DFT results

r²SCAN with HSE06 band edges predicts that a Hf2Ni/β-Ga2O3(001) Schottky junction (remark: this method failed its lab check) has an electron injection barrier of -0.10 eV and a hole injection barrier of 4.28 eV.
DFT (r2SCAN) predicts that crystalline MoC on amorphous HfO2 (remark: a learned potential made the glass) has a work function Φ of the detached electrode of 4.194 eV and a rigid work of separation of 1.240 J/m^2.